Compound; Space group; Method; Remark; Result
C₁₃H₁₅NOS₂; P2₁; r2SCAN+rVV10; -; CBM effective mass 34.00 m_0
BaIr₂PdGa₄; R3̄m; r2SCAN meta-GGA; -; "modulus of the palladium nuclear quadrupole coupling e²Qq/h 12.5 MHz; maximum palladium nuclear quadrupole resonance (NQR) frequency 3.74 MHz"
C₂₀H₂₆FNO₂; P1; r2SCAN+rVV10 shifted to the HSE06 gap; -; "RI (long-wavelength limit) 1.65; high-frequency dielectric constant 2.71; real part of the complex refractive index at 589 nm 1.67; long-wavelength refractive-index anisotropy 0.133; refractive-index anisotropy at 589 nm 0.147; constringence 38"
Ba₃Ho₂Cu₂PtO₁₀; C2/m; HSE06 hybrid DFT; 4f levels left out; "computed Eg (direct) 3.51 eV; computed band-gap energy (incl. SOC) 3.43 eV"
SrAg2Ga2; I4/mmm; r2SCAN meta-GGA; -; maximum ρλ over the transport axes 15.5 ×10⁻¹⁶ Ω m²
CrPt₂Al₄; R3̄m; r2SCAN meta-GGA; -; "DOS at the Fermi level (SOC included) 0.16 per eV per atom; cohesive energy with SOC 4.92 eV atom⁻¹"
CsPbGaF₆; P312; r2SCAN meta-GGA; -; "mean Bader effective charge QB of Cs 0.95 e; mean Bader effective charge QB of Pb 1.61 e; mean Bader effective charge QB of Ga 2.18 e; mean Bader effective charge QB of F -0.79 e"
Mg₆RhPd₂; P3̄m1; r2SCAN meta-GGA; -; maximum ρλ over the transport axes 13.4 ×10⁻¹⁶ Ω m²
12R-PbI₂; -; r2SCAN+rVV10; -; dNN(Pb–I) 3.24 angstrom
Cs3LiPa3Se8; R-3m; r2SCAN+rVV10; -; "EFG Vzz (Cs) -11.8 ×10²¹ V/m²; Cs quadrupolar asymmetry parameter ηQ 0.74; modulus of the cesium nuclear quadrupole coupling e²Qq/h 0.982 MHz; maximum cesium nuclear quadrupole resonance (NQR) frequency 0.198 MHz; EFG Vzz (Li) 0.027 ×10²¹ V/m²; Li quadrupolar asymmetry parameter ηQ 0.00"
Sc₆SnAs₃P₂; C2/m; r2SCAN meta-GGA; -; "EFG Vzz (Sn) -14.3 ×10²¹ V/m²; Sn quadrupolar asymmetry parameter ηQ 0.91; EFG Vzz (P) -0.19 ×10²¹ V/m²; P quadrupolar asymmetry parameter ηQ 0.88"
Gd₂Mn₂O₇; Fd3̄m; HSE06 hybrid DFT; -; "max. abs. magnetic moment per Gd atom (within atomic spheres) 6.82 Bohr magnetons; max. abs. magnetic moment per Mn atom (within atomic spheres) 2.74 Bohr magnetons"
CaLa₂Mg; Immm; r2SCAN meta-GGA; -; maximum ρλ over the transport axes 27.9 ×10⁻¹⁶ Ω m²
BiSc₄Te₂Se; P2/m; r2SCAN meta-GGA; -; "ωp 3.04 eV; Fermi-surface rms average of vF 3.88 ×10⁵ m/s; figure of merit ρ0λ 22.0 ×10⁻¹⁶ Ω m²; smallest intraband plasma frequency 2.58 eV; largest intraband plasma frequency 3.39 eV; product of resistivity and electron mean free path along the most favourable axis 18.0 ×10⁻¹⁶ Ω m²"
Ca₂Ni₃Ge; R3̄m; r2SCAN meta-GGA; -; computed energy gap 0.0 eV
Fe2Ni9Ga; P4/mmm; r2SCAN meta-GGA; -; "lightness in the CIE L*a*b* color space 86; CIELAB a* -1; b* coordinate in CIELAB colour space 4; CIE 1976 a,b chroma 4"